trigonal SnSSe (P3m1), phosphorus-for-sulfur substitution (site 2 of 3), substituted fraction x = 1/12; PBE+D3(BJ); substitution energy: 1.92 eV
trigonal In₃Ga₂AlN₆ (P3m1), germanium-for-indium substitution (site 3 of 3), substituted fraction x = 1/9; PET-OMat-S (machine-learned potential); substitution energy: -0.72 eV
La2Ti2O7 (Cmc21), V substituting for Ti (site 2 of 2), 1 in 8; GGA-PBEsol; substitution energy: 2.21 eV
Na5Cl4Br (C2/m), Li substituting for Na (site 3 of 3), 1 in 15; r2SCAN meta-GGA; substitution energy: 0.15 eV
orthorhombic Nb₂WMoS₈ (Pmm2), tantalum-for-molybdenum substitution, substituted fraction x = 1/4; SevenNet-0 (machine-learned potential) (remark: doubtful: it includes the strain energy of another functional's geometry); substitution energy: -0.46 eV
monoclinic SnSi₄C₅ (Cm), boron-for-carbon substitution (site 5 of 5), substituted fraction x = 1/15; DFT-LDA; substitution energy: 1.66 eV
rhombohedral InGaS₂ (R3m), cadmium-for-indium substitution, substituted fraction x = 1/7; PBE+D3(BJ); substitution energy: 1.00 eV
tetragonal nickel monoaluminide (P4/mmm), iron-for-nickel substitution, -1% biaxial strain in the (001) plane, 1/16 doping; GGA-PBE; substitution energy: 0.59 eV
monoclinic Hf₃ZrSe₈ (P2/m), sulfur-for-selenium substitution (site 2 of 4), substituted fraction x = 1/16; MACE-MPA-0 (machine-learned potential) (remark: doubtful: it includes the strain energy of another functional's geometry); substitution energy: -0.36 eV
monoclinic GeSi₂N₄ (Cc), oxygen-for-nitrogen substitution (site 4 of 4), substituted fraction x = 1/16; MACE-MPA-0+D3(BJ) (machine-learned potential); substitution energy: -1.81 eV
monoclinic Ti₂Ta₂Si₃Ge (Pm), gallium-for-germanium substitution, substituted fraction x = 1/4; r2SCAN meta-GGA; substitution energy: -0.09 eV
cubic ScFe₂ (Fd-3m), yttrium-for-scandium substitution, substituted fraction x = 1/8; GGA-PBE; substitution energy: 0.73 eV
Si4Ge3Sn (P1), Sb substituting for Sn, 1 in 4; GGA-PBE; substitution energy: 0.47 eV
Ti4CdAlC2 (P-6m2), Fe substituting for Al, 1 in 4; MACE-MPA-0 (machine-learned potential); substitution energy: 1.79 eV
rhombohedral Zn₅STe₄ (R3m), gallium-for-zinc substitution (site 2 of 5), substituted fraction x = 1/20; PET-OMat-S (machine-learned potential); substitution energy: 0.71 eV
P-Ti₃AlC, hafnium-for-titanium substitution, substituted fraction x = 1/24; r2SCAN meta-GGA (remark: doubtful: it includes the strain energy of another functional's geometry); substitution energy: 0.34 eV